Calculated properties

Calculations on rhombohedral ZnAl2P2I2 (R3m) with rVV10 yield an electronic DOS in a window of about ±0.4 eV centered on the Fermi energy of 0.340 states/eV per atom.
With GGA-PBE, we obtain for trigonal MgCu2O3 (P3m1) (remark: doubtful) an electronic DOS in a window of about ±0.4 eV centered on the Fermi energy of 0.841 states/eV per atom and a spin polarisation near the Fermi level of -16.04 %.
With LAK, we obtain for tetragonal Ti2WMoAl12 (I4/mmm) (at 3 GPa) an electronic DOS in a window of about ±0.4 eV centered on the Fermi energy of 0.230 states/eV per atom.
Calculations on tetragonal InLiO (P4_222) (at 6 GPa) with GGA-PBE yield an electronic DOS in a window of about ±0.4 eV centered on the Fermi energy of 0.311 states/eV per atom.
Calculations on orthorhombic silver gallium telluride (Pmn2_1) with PBE+D3(BJ) yield an electronic DOS in a window of about ±0.4 eV centered on the Fermi energy of 0.132 states/eV per atom and a ΔE relative to the I-42d configuration of 58.87 meV/atom.
With GGA-PBEsol, we obtain for tetragonal La3RuAl2O9 (P4/mmm) an electronic DOS in a window of about ±0.4 eV centered on the Fermi energy of 0.193 states/eV per atom.
With r²SCAN, we obtain for cubic NbSTe (F-43m) an electronic DOS in a window of about ±0.4 eV centered on the Fermi energy of 0.662 states/eV per atom.
Calculations on cubic Cu3O4 (Fd-3m) with LDA yield an electronic DOS in a window of about ±0.4 eV centered on the Fermi energy of 0.989 states/eV per atom, a spin polarisation near the Fermi level of 7.34 % and a maximum local spin moment of 0.205 Bohr magnetons.
Calculations on Zr3VN4 (Pm-3m) (+0.5% biaxial strain in the (001) plane) with RPBE yield an electronic DOS in a window of about ±0.4 eV centered on the Fermi energy of 0.257 states/eV per atom and a maximum local spin moment of 1.962 Bohr magnetons.
With r2SCAN+D3(BJ)-ATM, we obtain for LaRu4P12 (Im-3) an electronic DOS in a window of about ±0.4 eV centered on the Fermi energy of 0.198 states/eV per atom.
Calculations on tetragonal MnFePt6 (I4/mmm) with GGA-PBEsol yield an electronic DOS in a window of about ±0.4 eV centered on the Fermi energy of 0.920 states/eV per atom and a maximum local spin moment of 3.689 Bohr magnetons.
Calculations on tetragonal Ir5Sn7 (I4mm) with vdW-DF (remark: doubtful) yield an electronic DOS in a window of about ±0.4 eV centered on the Fermi energy of 0.411 states/eV per atom.
Calculations on hexagonal Ti3V2Ge3 (P6_3/mcm) (-0.8% uniaxial strain along [0001]) with GGA-PBE yield an electronic DOS in a window of about ±0.4 eV centered on the Fermi energy of 0.756 states/eV per atom, an E(ε) − E(0) of 1.003 meV/atom and a σ_uniaxial (tensile > 0) of -2.525 GPa.
Calculations on tetragonal Re3MoO12 (P4/mmm) with GGA-PBE yield an electronic DOS in a window of about ±0.4 eV centered on the Fermi energy of 0.193 states/eV per atom.
Calculations on orthorhombic Mo3SnS8 (Imm2) (+2.25% biaxial strain in the (010) plane) with GFN1-xTB (tight binding) yield an electronic DOS in a window of about ±0.4 eV centered on the Fermi energy of 0.197 states/eV per atom.
With SCAN, we obtain for trigonal NbMoN2 (P3m1) (on the lattice of HfMoN2) an electronic DOS in a window of about ±0.4 eV centered on the Fermi energy of 0.403 states/eV per atom.
With GGA-PBE, we obtain for pyrite-type platinum diantimonide (+2% biaxial strain in the (001) plane) an electronic DOS in a window of about ±0.4 eV centered on the Fermi energy of 0.240 states/eV per atom, an E(ε) − E(0) of 13.12 meV/atom and an average in-plane stress (tensile positive) of 4.216 GPa.
Calculations on orthorhombic MnCoP (Pnma) (-2.25% biaxial strain in the (001) plane) with GGA-PBE yield an electronic DOS in a window of about ±0.4 eV centered on the Fermi energy of 0.511 states/eV per atom, a spin polarisation near the Fermi level of -17.63 %, a maximum local spin moment of 2.626 Bohr magnetons and an average in-plane stress (tensile positive) of -8.405 GPa.
With GGA-PBE, we obtain for β-NiZn (Pm-3m) (remark: doubtful: the average over energy may be far from the value at the Fermi level itself, and can even change the other way) an electronic DOS in a window of about ±0.4 eV centered on the Fermi energy of 0.499 states/eV per atom.
With GGA-PBE, we obtain for Ag2CuAl9 (P4/mmm) (+2.4% biaxial strain in the (001) plane) an electronic DOS in a window of about ±0.4 eV centered on the Fermi energy of 0.370 states/eV per atom, an E(ε) − E(0) of 7.400 meV/atom and an average in-plane stress (tensile positive) of 3.239 GPa.
Calculations on orthorhombic LaGdCuO4 (Cmcm) with r²SCAN yield an electronic DOS in a window of about ±0.4 eV centered on the Fermi energy of 0.115 states/eV per atom, a spin polarisation near the Fermi level of 2.90 % and a maximum local spin moment of 6.837 Bohr magnetons.
Calculations on cubic iron aluminate (Fd-3m) (+2.25% biaxial strain in the (001) plane) with GGA-PBEsol (remark: doubtful: the average over energy may be far from the value at the Fermi level itself, and can even change the other way) yield an electronic DOS in a window of about ±0.4 eV centered on the Fermi energy of 0.394 states/eV per atom.
With LDA+U, we obtain for trigonal copper gallium oxide (P3m1) an electronic DOS in a window of about ±0.4 eV centered on the Fermi energy of 0.284 states/eV per atom, a spin polarisation near the Fermi level of -32.83 % and a maximum local spin moment of 0.310 Bohr magnetons.
With LDA, we obtain for CoNi3Si8 (C2/m) (+1% uniaxial strain along [010]) an electronic DOS in a window of about ±0.4 eV centered on the Fermi energy of 0.197 states/eV per atom, an E(ε) − E(0) of 0.728 meV/atom and a σ_uniaxial (tensile > 0) of 1.948 GPa.
With GGA-PBE, we obtain for monoclinic MnNi3O4 (P2/m) an electronic DOS in a window of about ±0.4 eV centered on the Fermi energy of 0.353 states/eV per atom and a maximum local spin moment of 4.145 Bohr magnetons.
Calculations on orthorhombic Mo2TiVO8 (Pmmm) with GGA-PBE (remark: doubtful: the cells may be in different spin or electronic states, so their differences needn't come from the stated change) yield an electronic DOS in a window of about ±0.4 eV centered on the Fermi energy of 0.524 states/eV per atom.
Calculations on monoclinic MnVO4 (P2_1/c) (+2.4% biaxial strain in the (010) plane, other dimensions held) with LDA yield an electronic DOS in a window of about ±0.4 eV centered on the Fermi energy of 0.444 states/eV per atom, a spin polarisation near the Fermi level of 21.87 % and a maximum local spin moment of 3.024 Bohr magnetons.
With r²SCAN, we obtain for Sc2CuGa8 (P4/mmm) an electronic DOS in a window of about ±0.4 eV centered on the Fermi energy of 0.354 states/eV per atom.
Calculations on CoPdNi2Si8 (Cm) (+1.6% biaxial strain in the (010) plane) with GGA-PBEsol yield an electronic DOS in a window of about ±0.4 eV centered on the Fermi energy of 0.240 states/eV per atom, an E(ε) − E(0) of 5.408 meV/atom and an average in-plane stress (tensile positive) of 4.060 GPa.
With LDA, we obtain for monoclinic ZrTi3Si4 (Pm) (+3% biaxial strain in the (100) plane, other dimensions held) an electronic DOS in a window of about ±0.4 eV centered on the Fermi energy of 0.435 states/eV per atom.
With r2SCAN+SOC, we obtain for rhombohedral Ba3Au2 (R-3) (-2% biaxial strain in the (0001) plane) an electronic DOS in a window of about ±0.4 eV centered on the Fermi energy of 0.824 states/eV per atom.
With GGA-PBEsol, we obtain for trigonal RuCoNiAl6 (P-3m1) (+1% biaxial strain in the (0001) plane) an electronic DOS in a window of about ±0.4 eV centered on the Fermi energy of 0.518 states/eV per atom, an E(ε) − E(0) of 1.687 meV/atom and an average in-plane stress (tensile positive) of 1.759 GPa.